Computed values

crystal & space group & functional & energy of mixing from Cd5ZnSe3Te3 and Hg5ZnSe3Te3 in the Cm structure [meV/atom] \\
\hline
ZnHg4CdSe3Te3 & Cm & DFT (PBEsol) & -3.104 \\